formula  symmetry  functional  result
monoclinic CaSb2F12  C2  r2SCAN+rVV10 shifted to the HSE06 gap  refractive index n (λ → ∞) 1.45; high-frequency relative permittivity 2.10; refractive index n (λ = 589 nm) 1.46; long-wavelength birefringence 0.004; Δn at 589 nm 0.005; Abbe coefficient 84
monoclinic Tl2SrPu3O12  C2/m  r2SCAN shifted to the HSE06 gap  refractive index n (λ → ∞) 2.27; high-frequency relative permittivity 5.13; refractive index n (λ = 589 nm) 2.44; long-wavelength birefringence 0.060; Δn at 589 nm 0.155; direct absorption onset at α = 1 μm⁻¹ 2.55 eV
Cs3Er(AsO4)2  P-3m1  r2SCAN shifted to the HSE06 gap  refractive index n (λ → ∞) 1.71; high-frequency relative permittivity 2.92; refractive index n (λ = 589 nm) 1.73; long-wavelength birefringence 0.016; Δn at 589 nm 0.017; Abbe coefficient 55
monoclinic Ag3TaBr2Cl6  C2/m  r2SCAN+rVV10 shifted to the HSE06 gap  refractive index n (λ → ∞) 2.22; high-frequency relative permittivity 4.91; refractive index n (λ = 589 nm) 2.62; long-wavelength birefringence 0.219; Δn at 589 nm 0.622; direct absorption onset at α = 1 μm⁻¹ 2.25 eV
triclinic CaV(BO3)2  P-1  r2SCAN+U shifted to the HSE06 gap  refractive index n (λ → ∞) 1.93; high-frequency relative permittivity 3.72; refractive index n (λ = 589 nm) 1.99; long-wavelength birefringence 0.204; Δn at 589 nm 0.235; direct absorption onset at α = 1 μm⁻¹ 2.93 eV
monoclinic Ba2Ca2Bi3  C2/m  r2SCAN shifted to the HSE06 gap + SOC  refractive index n (λ → ∞) 3.25; high-frequency relative permittivity 10.6; refractive index n (λ = 589 nm) 3.53; long-wavelength birefringence 0.561; Δn at 589 nm 0.417; direct absorption onset at α = 1 μm⁻¹ 0.75 eV
hexagonal Ca6VN5  P63/mcm  r2SCAN shifted to the HSE06 gap  refractive index n (λ → ∞) 2.41; high-frequency relative permittivity 5.83; refractive index n (λ = 589 nm) 3.48; long-wavelength birefringence 0.330; Δn at 589 nm 2.688; direct absorption onset at α = 1 μm⁻¹ 2.06 eV
trigonal Sr2LaF7  P3m1  r2SCAN shifted to the HSE06 gap  refractive index n (λ → ∞) 1.52; high-frequency relative permittivity 2.30; refractive index n (λ = 589 nm) 1.52; long-wavelength birefringence 0.006; Δn at 589 nm 0.006; Abbe coefficient 100
CsRbK2H4  I4/mmm  r2SCAN+rVV10 shifted to the HSE06 gap  refractive index n (λ → ∞) 1.63; high-frequency relative permittivity 2.65; refractive index n (λ = 589 nm) 1.68; long-wavelength birefringence 0.005; Δn at 589 nm 0.005; Abbe coefficient 16
tetragonal Cs4KI5  I4/mmm  r2SCAN+rVV10 shifted to the HSE06 gap  refractive index n (λ → ∞) 1.70; high-frequency relative permittivity 2.89; refractive index n (λ = 589 nm) 1.74; long-wavelength birefringence 0.000; Δn at 589 nm 0.000; Abbe coefficient 27
orthorhombic Sr2Si5N8  Pmn21  r2SCAN shifted to the HSE06 gap  refractive index n (λ → ∞) 2.02; high-frequency relative permittivity 4.09; refractive index n (λ = 589 nm) 2.06; long-wavelength birefringence 0.021; Δn at 589 nm 0.024; Abbe coefficient 38
orthorhombic Cs2Pb2Br5F  Amm2  r2SCAN+rVV10 shifted to the HSE06 gap  refractive index n (λ → ∞) 2.03; high-frequency relative permittivity 4.10; refractive index n (λ = 589 nm) 2.16; long-wavelength birefringence 0.222; Δn at 589 nm 0.320; Abbe coefficient 8.4
NaSeO2  P2/c  r2SCAN+rVV10 shifted to the HSE06 gap  refractive index n (λ → ∞) 2.07; high-frequency relative permittivity 4.28; refractive index n (λ = 589 nm) 2.32; long-wavelength birefringence 0.640; Δn at 589 nm 1.150; direct absorption onset at α = 1 μm⁻¹ 2.69 eV
rhombohedral Na2TeBr6  R-3  r2SCAN shifted to the HSE06 gap + SOC  refractive index n (λ → ∞) 2.22; high-frequency relative permittivity 4.93; refractive index n (λ = 589 nm) 2.44; long-wavelength birefringence 0.006; Δn at 589 nm 0.015; Abbe coefficient 5.7
triclinic ScCrV2O6  P1  r2SCAN+U shifted to the HSE06 gap  refractive index n (λ → ∞) 2.23; high-frequency relative permittivity 4.98; refractive index n (λ = 589 nm) 2.34; long-wavelength birefringence 0.087; Δn at 589 nm 0.112; Abbe coefficient 11
rhombohedral Mg2Cr3TiS8  R-3m  r2SCAN shifted to the HSE06 gap  refractive index n (λ → ∞) 2.70; high-frequency relative permittivity 7.32; refractive index n (λ = 589 nm) 2.26; long-wavelength birefringence 0.155; Δn at 589 nm 0.159; direct absorption onset at α = 1 μm⁻¹ 1.61 eV
perovskite CaZrS3  Pnma  r2SCAN shifted to the HSE06 gap  refractive index n (λ → ∞) 2.79; high-frequency relative permittivity 7.79; refractive index n (λ = 589 nm) 3.34; long-wavelength birefringence 0.073; Δn at 589 nm 0.146; direct absorption onset at α = 1 μm⁻¹ 2.17 eV
orthorhombic Na2MnN2  Ibam  r2SCAN shifted to the HSE06 gap  refractive index n (λ → ∞) 2.33; high-frequency relative permittivity 5.41; refractive index n (λ = 589 nm) 2.52; long-wavelength birefringence 0.784; Δn at 589 nm 0.929; direct absorption onset at α = 1 μm⁻¹ 2.63 eV
trigonal NaTlHfF6  P-31c  r2SCAN shifted to the HSE06 gap  refractive index n (λ → ∞) 1.51; high-frequency relative permittivity 2.28; refractive index n (λ = 589 nm) 1.53; long-wavelength birefringence 0.002; Δn at 589 nm 0.002; Abbe coefficient 48
monoclinic Sr2GdMoO6  P21/c  r2SCAN+U shifted to the HSE06 gap  refractive index n (λ → ∞) 2.17; high-frequency relative permittivity 4.70; refractive index n (λ = 589 nm) 2.25; long-wavelength birefringence 0.056; Δn at 589 nm 0.104; direct absorption onset at α = 1 μm⁻¹ 2.05 eV
orthorhombic CdTiO3  Pna21  r2SCAN shifted to the HSE06 gap  refractive index n (λ → ∞) 2.33; high-frequency relative permittivity 5.42; refractive index n (λ = 589 nm) 2.42; long-wavelength birefringence 0.031; Δn at 589 nm 0.038; Abbe coefficient 19
rhombohedral In3Ga2F9  R-3c  r2SCAN shifted to the HSE06 gap  refractive index n (λ → ∞) 1.79; high-frequency relative permittivity 3.20; refractive index n (λ = 589 nm) 1.85; long-wavelength birefringence 0.022; Δn at 589 nm 0.024; Abbe coefficient 18
C14H18Ag2Br4N2  P21/c  r2SCAN+rVV10 shifted to the HSE06 gap  refractive index n (λ → ∞) 1.79; high-frequency relative permittivity 3.20; refractive index n (λ = 589 nm) 1.83; long-wavelength birefringence 0.162; Δn at 589 nm 0.179; Abbe coefficient 22
monoclinic CsRb3Hg2Pb2  Pm  r2SCAN shifted to the HSE06 gap  refractive index n (λ → ∞) 3.70; high-frequency relative permittivity 13.7; refractive index n (λ = 589 nm) 2.59; long-wavelength birefringence 0.890; Δn at 589 nm 1.044; direct absorption onset at α = 1 μm⁻¹ 0.67 eV
monoclinic Y2Br5  P21/m  r2SCAN+rVV10 shifted to the HSE06 gap  refractive index n (λ → ∞) 2.31; high-frequency relative permittivity 5.34; refractive index n (λ = 589 nm) 2.18; long-wavelength birefringence 0.339; Δn at 589 nm 0.403; direct absorption onset at α = 1 μm⁻¹ 1.15 eV
rhombohedral TlLaSe2  R-3m  r2SCAN+rVV10 shifted to the HSE06 gap  refractive index n (λ → ∞) 2.69; high-frequency relative permittivity 7.25; refractive index n (λ = 589 nm) 2.96; long-wavelength birefringence 0.007; Δn at 589 nm 0.009; direct absorption onset at α = 1 μm⁻¹ 2.76 eV
hexagonal Na3Sr3BiSb2  P-62m  r2SCAN shifted to the HSE06 gap + SOC  refractive index n (λ → ∞) 2.99; high-frequency relative permittivity 8.95; refractive index n (λ = 589 nm) 3.87; long-wavelength birefringence 0.037; Δn at 589 nm 0.590; direct absorption onset at α = 1 μm⁻¹ 1.35 eV
triclinic Mn3O2F4  P-1  r2SCAN+U shifted to the HSE06 gap  refractive index n (λ → ∞) 2.20; high-frequency relative permittivity 4.84; refractive index n (λ = 589 nm) 2.52; long-wavelength birefringence 0.371; Δn at 589 nm 0.242; direct absorption onset at α = 1 μm⁻¹ 1.52 eV
trigonal BaMnV2O8  P-3  r2SCAN+U shifted to the HSE06 gap  refractive index n (λ → ∞) 2.13; high-frequency relative permittivity 4.55; refractive index n (λ = 589 nm) 2.22; long-wavelength birefringence 0.001; Δn at 589 nm 0.019; Abbe coefficient 16
monoclinic RbLiTiS3  C2/c  r2SCAN shifted to the HSE06 gap  refractive index n (λ → ∞) 2.36; high-frequency relative permittivity 5.59; refractive index n (λ = 589 nm) 2.80; long-wavelength birefringence 0.233; Δn at 589 nm 0.689; direct absorption onset at α = 1 μm⁻¹ 2.14 eV
monoclinic RbAgInF6  C2  r2SCAN shifted to the HSE06 gap  refractive index n (λ → ∞) 1.47; high-frequency relative permittivity 2.16; refractive index n (λ = 589 nm) 1.49; long-wavelength birefringence 0.113; Δn at 589 nm 0.134; Abbe coefficient 23
Na3H2At  I4/mmm  r2SCAN shifted to the HSE06 gap  refractive index n (λ → ∞) 1.86; high-frequency relative permittivity 3.46; refractive index n (λ = 589 nm) 1.93; long-wavelength birefringence 0.006; Δn at 589 nm 0.011; Abbe coefficient 18